Simulation summary

DFT-PBEsol run on HfZr2 in P6/mmm, (10-10) face, 8.6 Å slab finished: density of states within about 0.2 eV of the Fermi energy = 1.338 states/eV per atom
DFT-HSE06 run on Mg2Ga in P-62m finished: density of states within about 0.2 eV of the Fermi energy = 0.259 states/eV per atom
DFT-r2SCAN run on La6Al7 in R-3m, (10-11) face, 9.9 Å slab finished: density of states within about 0.2 eV of the Fermi energy = 0.872 states/eV per atom
r2SCAN+rVV10 run on Sc4Co2Au in R-3m finished: density of states within about 0.2 eV of the Fermi energy = 0.472 states/eV per atom
DFT-PBEsol run on CoAu2Zn5 in I4/mmm, (100) surface, 5.9 Å film finished: density of states within about 0.2 eV of the Fermi energy = 0.430 states/eV per atom
DFT-HSE06 run on BaCu2Si in P6_3/mmc finished: density of states within about 0.2 eV of the Fermi energy = 0.311 states/eV per atom
DFT-r2SCAN run on TiMn2Sb in Fm-3m, (110) surface, 8.5 Å film (remark: doubtful) finished: density of states within about 0.2 eV of the Fermi energy = 0.467 states/eV per atom, spin polarization P close to the Fermi level = -15.46 %, largest on-site spin moment = 3.880 Bohr magnetons
HSEsol run on TaRu2 in I41/amd, (001) surface, 12.0 Å film finished: density of states within about 0.2 eV of the Fermi energy = 0.567 states/eV per atom